DFT results

## rhombohedral YRhF6 (R-3), Mn incorporated on the Rh sublattice, 1 in 4
PBEsol results
net spin magnetisation per cell: 4 Bohr magnetons
maximum local spin moment: 3.385 Bohr magnetons

## monoclinic ZnInF5 (C2/c), neutral In vacancy, 28-atom cell
PBEsol results
remark: doubtful: the cell isn't fully relaxed
net spin magnetisation per cell: 3 Bohr magnetons
maximum local spin moment: 0.389 Bohr magnetons

## rhombohedral Be2Zn3S3Se2 (R3m), neutral Be vacancy (next to 3 S and 1 Se), 40-atom cell
PBEsol results
remark: doubtful: the moment doesn't fit the electron count, so bands are partly filled on this k-mesh
net spin magnetisation per cell: 1.556 Bohr magnetons
maximum local spin moment: 0.230 Bohr magnetons

## rhombohedral ScZn2BiO6 (R3), neutral Sc vacancy, 40-atom cell
PBEsol results
net spin magnetisation per cell: 3 Bohr magnetons
maximum local spin moment: 0.233 Bohr magnetons

## tetragonal americium oxychloride (P4/nmm), neutral Cl vacancy, 24-atom cell
r2SCAN results
net spin magnetisation per cell: 49 Bohr magnetons
maximum local spin moment: 6.142 Bohr magnetons

## FrCuCl3 (C2/c), Br substituting for Cl (5-fold site), 1 in 18
r2SCAN results
net spin magnetisation per cell: 6 Bohr magnetons
maximum local spin moment: 0.583 Bohr magnetons

## tetragonal iron trigallide (P42/mnm), Pb incorporated on the Ga sublattice (2-fold site), 8.33% Pb
r2SCAN results
net spin magnetisation per cell: 1 Bohr magnetons
maximum local spin moment: 0.833 Bohr magnetons

## antifluorite magnesium germanide (Fm-3m), Rh incorporated on the Mg sublattice, 3.12% Rh
GAM results
remark: doubtful: the moment doesn't fit the electron count, so bands are partly filled on this k-mesh
net spin magnetisation per cell: 1.472 Bohr magnetons
maximum local spin moment: 0.510 Bohr magnetons

## hexagonal GST-147, Ti incorporated on the Ge sublattice, 1 in 4
vdW-DF results
remark: doubtful: the moment doesn't fit the electron count, so bands are partly filled on this k-mesh
net spin magnetisation per cell: 1.819 Bohr magnetons
maximum local spin moment: 1.461 Bohr magnetons

## cubic CsRbTe (F-43m), neutral Cs vacancy, 24-atom cell
r2SCAN results
net spin magnetisation per cell: 1 Bohr magnetons
maximum local spin moment: 0.141 Bohr magnetons

## hexagonal ordered W0.75Mo0.25SeTe (P-6m2), neutral Se vacancy (next to 3 Mo), 48-atom cell
mBEEF results
remark: doubtful
net spin magnetisation per cell: 0.125 Bohr magnetons
maximum local spin moment: 0.052 Bohr magnetons

## ilmenite-type CuVO3 (R-3), Sb incorporated on the Cu sublattice, 1 in 8
HSE06 results
net spin magnetisation per cell: 2 Bohr magnetons
maximum local spin moment: 1.139 Bohr magnetons